| Crystal | System | Functional | Remark | Result |
|---|---|---|---|---|
| gaseous Ta(O)H2 | name: dihydridooxotantalum | CCSD(T)//ωB97X-D3(BJ) | not checked against measurements; a ground state's spin is unsure | AEA 1.34 eV; vertical detachment energy (VDE) of the anion 1.49 eV |
| In-Ga-O in the amorphous phase (In:Ga at. ratio 1:5) | O atom (bonded to 3 Ga at 1.82 to 1.97 Å) (the higher in coupling of 2 such), defect-free quenched configuration #2 | r2SCAN | such values missed their lab check; a learned potential made the glass | C_Q(¹⁷O) 5.71 MHz; quadrupole asymmetry parameter η 0.07 |